Simulation summary

At the r2SCAN meta-GGA level, RuNiF₆ in No. 149 shows a lattice constant a of 4.816 Å, a lattice constant c of 4.605 Å, a density of 4.914 g/cm³ and a mean distance to the nearest neighbour of 1.942 Å.

According to r2SCAN meta-GGA, GaZnNO in No. 29 (-1.5% strain applied along the [100] axis) has a lattice constant a of 5.490 Å, a lattice constant b of 6.465 Å, a lattice constant c of 5.230 Å, a density of 5.908 g/cm³, a mean distance to the nearest neighbour of 1.932 Å and a shortest distance from Ga to its first shell of neighbours of 1.914 Å.

According to r2SCAN meta-GGA, Ni₃Nb in No. 11 has a lattice constant a of 4.501 Å, a lattice constant b of 5.078 Å, a lattice constant c of 8.584 Å, a density of 9.271 g/cm³, a mean distance to the nearest neighbour of 2.525 Å and a β of the conventional cell of 100.8 °.

At the r2SCAN meta-GGA level, Pd₄Sr₂As₃ in No. 119 (at p = 4 GPa) shows a lattice constant a of 4.276 Å, a lattice constant c of 19.74 Å, a density of 7.596 g/cm³, a mean distance to the nearest neighbour of 2.623 Å, a shortest distance from As to its first shell of neighbours of 2.386 Å and a longest distance from As to its first shell of neighbours of 2.876 Å.

At the HSE06 hybrid DFT level, Al₂BaO₄ in No. 182 ((0001) biaxial strain, ε = +2.4%) shows a lattice constant a of 5.334 Å, a lattice constant c of 8.802 Å, a density of 3.909 g/cm³, a mean distance to the nearest neighbour of 1.919 Å, a shortest distance from Al to its first shell of neighbours of 1.734 Å and a longest distance from Al to its first shell of neighbours of 1.766 Å. Experiment gives unstrained Al2BaO4 (H2_8, P6322) a = 5.22, c = 8.78 Å. Experiment gives unstrained Al2BaO4 (P63) a density of 3.99 g/cm³.

At the r2SCAN meta-GGA level, Zn₅Au₂Y in No. 71 shows a lattice constant a of 3.722 Å, a lattice constant b of 7.474 Å, a lattice constant c of 10.14 Å, a density of 9.532 g/cm³, a mean distance to the nearest neighbour of 2.637 Å and a shortest distance from Au to its first shell of neighbours of 2.566 Å.

According to DFT (PBEsol), FeCo5Zn2 in I4/mmm has a lattice constant a of 3.932 Å, a lattice constant c of 11.46 Å, a density of 9.019 g/cm³ and a mean distance to the nearest neighbour of 2.408 Å.

According to r2SCAN meta-GGA, Ti6Co5Ni in Immm has a lattice constant a of 4.235 Å, a lattice constant b of 5.970 Å, a lattice constant c of 12.70 Å, a density of 6.624 g/cm³ and a mean distance to the nearest neighbour of 2.585 Å.